* gas-phase reaction CH3CH(CH3)NHCCH → CH3CHCH3 + CHCNH: optB88-vdW//PBE0-D3(BJ) (remark: not checked against measurements) heat of reaction, ΔH, at 298 K 253.0 kJ/mol
* amorphous In-Ga-Zn-O (In:Ga:Zn = 1:2:1), O atom (bonded to 1 In and 3 Ga; 3.73 Å from the defect) at an O vacancy (charge 0; the missing O was bonded to 1 In and 2 Ga; nearest metals In at 1.6 Å, Ga at 1.7 Å, Ga at 2.1 Å, Ga at 3.5 Å and Ga at 3.7 Å): r2SCAN meta-GGA (remark: not checked against measurements; a learned potential made the glass; with the core hole its sign may differ) initial-state ΔBE(O 1s) vs. the O mean in the defect-free film 0.05 eV, initial-state chemical shift of the O 1s XPS binding energy from the same atom's defect-free value 0.12 eV
* borophosphosilicate glass with a 3:2:14 molar ratio of boron to phosphorus to silicon (model composition Si₂₈B₆P₄O₇₅), reaction Si-O + NH3 → Si-NH2 + H-O of one molecule with one Si-O bond, at the top of the reaction barrier for one typical 1.61 Å bond, first shell of attacked Si: 4 O, of departing O: 2 Si, starting angle at O 150°: r2SCAN+rVV10 (remark: the glass is a bond-switching model) partial-Hessian imaginary frequency (remaining host atoms fixed) 690 cm⁻¹, separation between the Si under attack and the departing O 2.44 Å, d(Si–N) between the attacked atom and the N from the molecule 1.81 Å, distance of the transferred hydrogen atom from the molecule's nitrogen atom 1.20 Å, distance d(O–H) between the leaving and transferred atoms 1.31 Å
* Zn substituting for Si at the Σ11 (113)[1-10] symmetric tilt grain boundary in fluorite CoSi2, substituting for Si 1.4 Å from the boundary plane, one solute atom per 0.94 nm²: r2SCAN meta-GGA (remark: not checked against measurements) ΔE_seg from a substitutional site in bulk CoSi₂ (negative = attractive) -0.92 eV
* Ga(iPr)3 adsorbed on hydroxylated α-Al2O3(0001), with 15.3 bridging OH per nm², molecular adsorption, coverage 0.73 nm⁻²: rev-vdW-DF2//r2SCAN+rVV10 (remark: not checked against measurements) adsorption energy, defined as E(adsorbate/surface) − E(surface) − E(free adsorbate) -0.88 eV
* rutile GeO₂, germanium vacancy paired with arsenic incorporated on the germanium sublattice, global-minimum configuration found for each charge state: HSE06 hybrid DFT (remark: not checked against measurements) formation energy change ΔE_form at the VBM for defect charge -3 and a -1.5% hydrostatic change in cell volume 136 meV, formation energy change ΔE_form at the VBM for defect charge -3 and a +1.5% hydrostatic change in cell volume -151 meV, change in defect formation energy at -2% biaxial strain in the (001) plane for charge state -3, with the Fermi level at the VBM 359 meV, change in defect formation energy at +2% biaxial strain in the (001) plane for charge state -3, with the Fermi level at the VBM -405 meV, formation enthalpy change of the defect in charge state -3 with uniaxial loading along [100] to -1% strain, preferred orientation, Fermi energy at the valence-band edge 70 meV, formation enthalpy change of the defect in charge state -3 with uniaxial loading along [100] to +1% strain, preferred orientation, Fermi energy at the valence-band edge -38 meV
* wet-etch step in which H₃PO₄ in water breaks the Ga-Sb bond of the GaSb cluster model GaCl₂(H₂O)-SbH₂, direct mechanism with no adduct intermediate, 3 additional explicit waters, etchant concentration 1 mol/L: ωB97M-V/SMD//B3LYP-D4 (remark: this method missed its lab check; a lower path may exist; the metal has fewer neighbors than in many solids, so may react far more easily than its film; the metal may hold too few waters; ωB97M-V's barriers on metals are below measured ones) Gibbs energy of activation at 25 °C taken as the largest increase from the reactants or any preceding minimum on or off the reaction path 120.8 kJ/mol, per-bond log10 TST rate (rate in s⁻¹) for 1 M etchant at T = 25 °C -8.4
* amorphous InGaZnO₄ quenched at 3 K/ps, In atom (with a share of the trapped electrons; neighbours O at 2.21, 2.26, 2.39, 2.40 and 2.40 Å; nearest metal Ga at 3.07 Å; 1.78 Å from the defect) at an O vacancy (charge 0; the missing O was bonded to 3 In and 1 Zn; nearest metals Zn at 1.7 Å, In at 1.8 Å, In at 2.6 Å, In at 3.1 Å and In at 3.3 Å): HSE06 ΔSCF on r2SCAN geometries (remark: not checked against measurements; a learned potential made the glass) In 3d core-level binding energy shift relative to the In average in the defect-free film -0.76 eV
* hafnon (HfSiO₄), hafnium vacancy, charge -4, atom: Hf with 8 O at 1.96 to 2.43 Å, 3.5 Å from the defect: r2SCAN ΔSCF (remark: such values missed their lab check, which had only other elements; the frozen core may make Hf's shifts 10 to 20% too large) Hf 4f XPS chemical shift relative to the defect-free host -1.50 eV, initial-state contribution to the Hf 4f core-level shift relative to the perfect crystal -1.55 eV, final-state contribution to the Hf 4f core-level shift relative to the perfect crystal 0.05 eV
* surface reaction MoO₂Br₂(ads) + B(ads) → MoO₂Br(ads) + BBr(ads) on Mo(111): harmonic transition-state theory on rev-vdW-DF2 (remark: this method missed its lab check on barriers; only an estimate, as no saddle converged; a reactant or product has no intact minimum) log10 of the forward rate constant in s⁻¹ at 200 °C, per site at unit coverages 2.8, log10 of the forward rate constant in s⁻¹ at 300 °C, per site at unit coverages 4.4, log10 of the forward rate constant in s⁻¹ at 400 °C, per site at unit coverages 5.6
* the gas-phase dissociative ionization e⁻ + (CF3)2CO → CF3CO + CF3⁺ + 2 e⁻, parent molecule: hexafluoroacetone: PBE0-D3(BJ)//ωB97X-D3(BJ) thermochemical threshold Eth(0 K) 12.42 eV
* unmodified platinum (111), ordered monolayer of the thiol C12H10S (R-SH → RS* + ½ H2, R = biphenyl-4-yl), packing density 3.75 molecules/nm², 1 per supercell: optB88-vdW on rev-vdW-DF2 geometries (remark: this kind of calculation missed its lab check; such changes were mostly too negative; noisy by about 0.05 eV) work function shift relative to the uncoated surface -1.97 eV
* reaction of Ni(CH₂CHCH₂)₂ with HCOOH to form Ni(CH₂CHCH₂)(HCOO) and CH₃CHCH₂ in the gas phase: ωB97X-D3(BJ) reacting Ni-C bond length in reactant 1 1.97 Å, Ni-C Mayer BO (reacting bond, reactant 1) 1.75, first reactant's Hirshfeld charge on nickel 0.10 e, H–O bond length (reacting bond, second reactant) 0.97 Å, H–O Mayer bond order in the second reactant (reacting bond) 0.95
* β-Ga2O3 (C2/m), Mg on Ga's site, in its lowest form at each charge: HSE06 hybrid DFT (remark: the supercell may bias an open shell's anisotropy; not checked against measurements) (+1/0) charge transition level above the VBM at -1.5% hydrostatic volume change 0.382 eV, (+1/0) charge transition level above the VBM at +1.5% hydrostatic volume change 0.438 eV, (+1/0) charge transition level above the VBM at -2% biaxial strain in the (001) plane 0.256 eV, (+1/0) charge transition level above the VBM at +2% biaxial strain in the (001) plane 0.498 eV, Fermi level above EV at which the stable charge state changes between +1 and 0, at -1% strain under uniaxial stress along [100] 0.366 eV, Fermi level above EV at which the stable charge state changes between +1 and 0, at +1% strain under uniaxial stress along [100] 0.454 eV
* coherent periodic TiO₂/GeO₂ multilayer in the anatase structure with (100)-oriented layers, layers alternately 1 and 1 cation planes thick, unstressed cell, SG P21/m: r2SCAN+rVV10 (remark: not checked against measurements) CN_eff(Ti) 5.9, largest Ti displacement magnitude u_max from ideal positions 0.04 Å, largest O displacement magnitude u_max from ideal positions 0.15 Å
* Si–O bond rupture by aqueous OH⁻ attack on borosilicate glass modeled as the SiF₃–OB(OH)₃⁻ cluster, 3 extra explicit H2O, [etchant] = 1 M, associative pathway: ωB97M-V/SMD//B3LYP-D4 (remark: this method missed its lab check; the change with temperature is unreliable; continuum solvation is poor at so high a charge) Gibbs free energy of activation ΔG‡ at 80 °C for the greatest climb from the reactants or any previously reached minimum 63.0 kJ/mol, per-bond log10 TST rate (rate in s⁻¹) for 1 M etchant at T = 80 °C 3.5
* bare Ru(0001) slab, reaction Hf(NEtMe)4 → C12H31HfN4* + H* (by C-H scission; Hf(NEtMe)4 = tetrakis(ethylmethylamido)hafnium) at a full inhibitor layer of ethanol (bound by EtOH → C2H5O* + ½ H2; 5.7 per nm²), 1.57 nm² supercell: optB88-vdW//r2SCAN+rVV10 (remark: not checked against measurements; an unconfirmed saddle; the inhibitors move aside, over an unknown barrier) ΔETS (vs. separated reactants) 0.90 eV, activation energy Ea referenced to the adsorbed state 1.84 eV, shift of the transition-state energy by the inhibitor, inhibited less uninhibited surface, each at its best site 3.53 eV
* gas-phase reaction TeEt2 + NH3 → TeEt(NH2) + C2H6: ωB97M(2)//PBE0-D3(BJ) (remark: not checked against measurements) ΔrH(298 K) 18.4 kJ/mol
* Sc-doped polar orthorhombic ZrO₂ (Pca2₁) with Sc on 6.25% of cation sites and charge-compensating vacancies on 1.56% of O sites, (001)-oriented film at -3% biaxial strain, single Zr₃₀Sc₂O₆₃ special quasirandom structure: r2SCAN+rVV10 (remark: not checked against measurements) mean static dielectric constant at fixed strain 23.1, out-of-plane static relative permittivity of the film, strain-clamped 27.2, one third of the trace of the optical dielectric tensor 5.02, ε11^S (static, a = long axis) 19.3, static dielectric constant along b at fixed strain 22.8, static relative permittivity εr along the polar c-axis at constant strain 27.2
* NiO adsorbed on Ni(111): rev-vdW-DF2 change in zero-point vibrational energy (ZPVE) upon adsorption 0.04 eV, q_Bader(ads) -0.58 e, change in work function due to adsorption of one adsorbate per 0.85 nm² -0.35 eV, highest adsorbate normal-mode frequency (harmonic approximation) 417 cm⁻¹
* gaseous Ir(MeCp)(C4H6), name: (butadiene)(methylcyclopentadienyl)iridium: ωB97M-V//ωB97X-D3(BJ) (remark: not checked against measurements; the ion is at best metastable) adiabatic EA (anion rearranges during geometry optimization) -0.73 eV, VDE of the anion after isomerisation 1.32 eV
* monoclinic HfO₂ (P2₁/c, no. 14), carbon in an interstitial position, charge +3, spin 1/2, about C1 symmetry, nucleus: O with 4 Hf at 2.10 to 2.29 Å, 2.44 Å from the atom with the most spin: PBEsol on HSE06 geometries (remark: this charge is never the stable one) ¹⁷O Fermi contact term -19.7 MHz, ¹⁷O axial hyperfine parameter b with A∥ = a + 2b -7.07 MHz, CQ(¹⁷O) -1.17 MHz, N↑ − N↓ in the atom's Voronoi cell 0.050 electrons
* amorphous gallium-zinc oxide (5:1 Ga:Zn), H atom (neighbours Zn at 1.83 Å (which has 4 O); nearest O at 2.27 and 2.40 Å) with the most spin in its sphere at interstitial H (charge 0; as H on metal; nearest metals Zn at 1.8 Å, Zn at 2.3 Å, Ga at 2.5 Å, Ga at 2.9 Å and Ga at 3.1 Å): LAK on r2SCAN geometries (remark: a learned potential made the glass; this form is never the stable one in HSE06) ¹H isotropic hyperfine coupling constant 1173 MHz, smallest-magnitude principal value of the ¹H hyperfine tensor 1170 MHz, intermediate-magnitude principal value of the ¹H hyperfine tensor 1175 MHz, ¹H hyperfine interaction along the principal axis of strongest coupling 1176 MHz
* the gas-phase dissociation NO2 → NO + O: ωB97M-V//ωB97X-D3(BJ) (remark: not checked against measurements) energy required to break the bond at T = 0 K 3.10 eV